{"compound": "γ-cesium lead iodide", "system": "(010)-oriented surface, 9.5 Å thick layer", "method": "DFT-HSE06", "computed band gap [eV]": 3.58}
{"compound": "PbNbO3", "space_group": "Pm-3m", "system": "neutral Pb vacancy, 40-atom cell", "method": "WC", "density of states within about 0.4 eV of the Fermi level [states/eV per atom]": 0.310}
{"compound": "Sn2Ca3Sr3Si", "space_group": "P-62c, hexagonal", "method": "DFT-PBEsol", "volume [Å³ per atom]": 32.4}
{"compound": "Hf4O", "space_group": "Pm-3m, cubic", "system": "zirconium incorporated on the hafnium sublattice (14-fold site), sublattice concentration 1/32", "method": "optB88-vdW", "density of states within about 0.4 eV of the Fermi level [states/eV per atom]": 0.754}
{"compound": "Co2Sc7S2", "space_group": "Imm2, orthorhombic", "system": "(010)-oriented surface, 13.5 Å thick layer", "method": "HSE12s", "computed band gap [eV]": 0.00}
{"compound": "MnTaGe", "space_group": "P-62m, hexagonal", "system": "niobium incorporated on the tantalum sublattice, sublattice concentration 1/9", "method": "DFT-r2SCAN", "remark": "doubtful: it includes the strain energy of another functional's geometry", "substitution energy [eV]": -0.66}
{"compound": "Sn2Pb3S3Se2", "space_group": "I4mm, tetragonal", "system": "(110)-oriented surface, 11.8 Å thick layer", "method": "r2SCAN+rVV10", "electron affinity [eV]": 3.14}
{"compound": "inverse trirutile Cr2TeO6", "system": "(001)-oriented surface, 9.1 Å thick layer", "method": "DFT-HSE06", "electron affinity [eV]": 5.24}
{"compound": "Al3MoTi2Sc2", "space_group": "F222, orthorhombic", "method": "DFT-PBEsol", "volume [Å³ per atom]": 17.0}
{"compound": "GaEuGe", "space_group": "P6_3/mmc, hexagonal", "system": "neutral gallium vacancy, 36 atoms/cell", "method": "DFT-PBEsol", "mean outward shift of the defect site's first shell of neighbours [Å]": -0.096, "largest shift of a host atom [Å]": 0.181}
{"compound": "CuHfGeSi", "space_group": "P4/nmm, tetragonal", "method": "DFT-HSE06", "density of states within about 0.2 eV of the Fermi level [states/eV per atom]": 0.254}
{"compound": "NiRuY2", "space_group": "Fm-3m, cubic", "system": "(110)-oriented surface, 9.5 Å thick layer", "method": "vdW-DF3-opt2", "remark": "doubtful", "density of states within about 0.2 eV of the Fermi level [states/eV per atom]": 0.791}
{"compound": "HgAgRbSe2", "space_group": "C2/m, monoclinic", "method": "DFT-PBEsol", "remark": "without LO-TO splitting", "highest zone-center phonon frequency [cm⁻¹]": 187}
{"compound": "PdTa2S6", "space_group": "C2/m, monoclinic", "system": "chlorine incorporated on the sulfur sublattice (site 2 of 3), sublattice concentration 1/18", "method": "r2SCAN+D3(BJ)", "lattice constant a [Å]": 11.91, "lattice constant b [Å]": 3.276, "lattice constant c [Å]": 10.00, "mean distance from the doped site to its 3 nearest neighbours [Å]": 2.529, "change in volume per atom [%]": 0.566}
{"compound": "Ga4In2As3Sb3", "space_group": "P31m, trigonal", "system": "(10-10)-oriented surface, 12.7 Å thick layer", "method": "DFT-PBEsol", "computed smallest direct gap [eV]": 0.604}
{"compound": "ICl (iodine monochloride)", "space_group": "Cm, monoclinic", "system": "bromine incorporated on the chlorine sublattice (2-fold site), sublattice concentration 1/16", "method": "r2SCAN+D3(BJ)", "substitution energy [eV]": 0.06}
{"compound": "cubic calcium metasilicate perovskite", "system": "cobalt incorporated on the calcium sublattice, 25% Co substitution", "method": "PBEsol+U", "remark": "doubtful: the cell's symmetry or starting geometry may have kept it from a lower structure", "computed widest gap near the Fermi level [eV]": 1.830, "computed gap between filled and empty levels [eV]": 1.830}
{"compound": "SnTiS4", "space_group": "Pnc2, orthorhombic", "system": "indium incorporated on the tin sublattice, sublattice concentration 1/4", "method": "DFT (LDA)", "remark": "doubtful: it includes the strain energy of another functional's geometry", "substitution energy [eV]": -0.02}
{"compound": "Ni6Pt5V", "space_group": "Immm, orthorhombic", "system": "(001)-oriented surface, 5.6 Å thick layer", "method": "PET-OMat-S (machine-learned potential)", "surface energy [J/m²]": 1.95}
{"compound": "PdRh2Si2", "space_group": "P4/mbm, tetragonal", "system": "(100)-oriented surface, 13.8 Å thick layer", "method": "DFT-r2SCAN", "surface energy [J/m²]": 2.14}
{"compound": "Al5Ag4", "space_group": "P-1, triclinic", "system": "(100)-oriented surface, 8.1 Å thick layer", "method": "HSEsol", "work function [eV]": 4.15}
{"compound": "AlV4C2", "space_group": "Cmcm, orthorhombic", "system": "selenium incorporated on the carbon sublattice, sublattice concentration 1/12", "method": "DFT-HSE06", "density of states within about 0.4 eV of the Fermi level [states/eV per atom]": 0.410}
{"compound": "Al2GaInP4", "space_group": "P222_1, orthorhombic", "system": "silicon incorporated on the phosphorus sublattice (next to 4 Al), sublattice concentration 1/16", "method": "SevenNet-l3i5+D3(BJ) (machine-learned potential)", "substitution energy [eV]": 2.17}
{"compound": "Tl5LaTe4", "space_group": "C2/m, monoclinic", "system": "(010)-oriented surface, 4.6 Å thick layer", "method": "DFT-HSE06", "electron affinity [eV]": 3.05}